the reaction N2O* → NO* + N* on Cu(111) by optB88-vdW//rev-vdW-DF2 (remark: not checked against measurements) => reaction energy for separately adsorbed reactants and products 0.89 eV
fluorinated (-111) facet of m-HfO2 carrying 18.3 F per square nanometre, ligand transfer F* + SOCl2 → Cl* + SOFCl, which hands Cl to a top Hf atom (originally bonded to 5 F and 3 O), 1.31 nm² cell by ωB97M-V//r²SCAN+rVV10 (remark: not checked against measurements; other bonds change too; the starting site has a lower form; the surface is metastable, as it has a lower form) => E_rxn, isolated reactants to isolated products 0.27 eV, reaction energy before product desorption, relative to the separated reactants 0.09 eV, energy of the desorbed gaseous product relative to its adsorbed state 0.18 eV
the reaction Ru(PhEt)* → Ru(cyclo[C(CHCH3)CHCHCHCHCH])* + H* on Ru(0001), PhEt: ethylbenzene by RPBE//rev-vdW-DF2 (remark: this method puts whole depositions too far uphill) => reaction energy for separately adsorbed reactants and products 0.45 eV
Si0.5Ge0.5(100)-(2×1), with one F on each dimer atom, etch step (*Ge)2(*GeF)SiF + F(g) → (*Ge)2SiF2 + *GeF• (F• breaking the Si-Ge dimer bond, from the Si side), at a site where one Si atom starts bonded to F at 1.59, Ge at 2.38, Ge at 2.39, Ge at 2.46 Å, 1.22 nm² cell by HSE06-D3(BJ)//r²SCAN+rVV10 (remark: not checked against measurements; one random arrangement of the alloy) => reaction energy from the separated reactants to the product -4.20 eV
the reaction SiI2CH2CHCH2* → SiICH2CHCH2* + I* on Si-terminated CoSi2(111) by r²SCAN+rVV10//rev-vdW-DF2 (remark: not checked against measurements) => reaction energy for separately adsorbed reactants and products -0.32 eV
dissociation of adsorbed cyclo[CH2CH2CH2CHCH] into cyclo[CH2CH2CHCHCH]* and H* on Al/Ir-terminated IrAl(110) by rev-vdW-DF2 (remark: not checked against measurements) => reaction energy for separately adsorbed reactants and products -0.09 eV
decomposition CH3N* → CH3* + N* over MnP-structured RhSi (011), Si termination, axes b < a < c by RPBE//rev-vdW-DF2 (remark: not checked against measurements) => reaction energy for separately adsorbed reactants and products -0.11 eV
bare Mo(110), reaction MoO2Cl2 → MoO2Cl* + Cl* at a full inhibitor layer of butanal (bound by butanal → C4H7O* + ½ H2; 5.9 per nm²), 1.54 nm² cell by optB88-vdW//r²SCAN+rVV10 (remark: not checked against measurements; the inhibitors move aside, over an unknown barrier) => energy of the adsorbed products relative to the separated reactants 0.53 eV